DFT results

## diamond-cubic germanium (Fd-3m), vacancy-sulfur pair (VGe–SGe), at the measured lattice, charge +1, spin 1/2, about Cs symmetry, nucleus: Ge with 4 Ge at 2.45 to 2.46 Å, 4.16 Å from the atom with the most spin
PBEsol on HSE06 geometries results
remark: probably depends on the cell's size; sensitive to the k-mesh; rough, as it's sensitive to the k-mesh; the isotropic part lacks core polarization
⁷³Ge Fermi contact hyperfine interaction: -4.77 MHz
b(⁷³Ge) (hyperfine tensor with A∥ = a + 2b): -1.75 MHz

## the reaction (CH3)3CNH2* → CH3C(CH2)(CH3)NH2* + H* on Ru(0001) precovered with 1.9 (MeCp) per nm², 1.59 nm² cell
rev-vdW-DF2 results
remark: this method missed its lab check on clean surfaces' barriers; any barrier to entering the layer is left out
ETS − E(gas-phase reactant): -0.40 eV

## COH_ads on iridium (100)
rev-vdW-DF2 results
total net Bader charge summed over the adsorbate atoms: -0.31 e
Δφ on adsorption at 1.19 nm² per adsorbate: -0.26 eV
ω_max of the adsorbate (harmonic): 3559 1/cm

## amorphous In-Ga-Zn oxide (In:Ga:Zn = 3:2:1), H atom (neighbours Zn at 1.77 Å (which has 4 O), In at 1.85 Å (5 O); nearest O at 2.52 and 2.54 Å) at interstitial H (charge -1; as H on metal; nearest metals Zn at 1.8 Å, In at 1.8 Å, In at 2.7 Å, Zn at 3.3 Å and Zn at 3.3 Å)
DFT (r2SCAN) results
remark: such values missed their lab check, which had only other elements; a learned potential made the glass; usually not the lowest form at this charge
²H quadrupole coupling constant C_Q: 0.057 MHz
quadrupolar asymmetry parameter ηQ: 0.33